r2SCAN+rVV10 gives orthorhombic TeSe<sub>2</sub> (Pbca) (NM calculation) a density of 5.08 g/cc and an energy of cohesion of 2.54 eV/atom.